Computed values

[r²SCAN+SOC] BaPd2Au in R-3m, (11-20) surface, 11.6 Å film: surface energy γ = 0.95 J/m²
[r²SCAN+rVV10] InRh₈ in I4/mmm, No. 139, (100) slab, slab thickness = 8.1 Å (remark: doubtful: it includes the strain energy of another functional's geometry): surface energy γ = 2.75 J/m²
[HSE06 hybrid DFT] C₄HfW₂Zr in C2/m, No. 12, (010) slab, slab thickness = 6.3 Å (remark: doubtful: it includes the strain energy of another functional's geometry): surface energy γ = 3.14 J/m²
[PBEsol+SOC] CoMnS3 in P21/m, (010) surface, 6.5 Å film (remark: doubtful): surface energy γ = 0.78 J/m²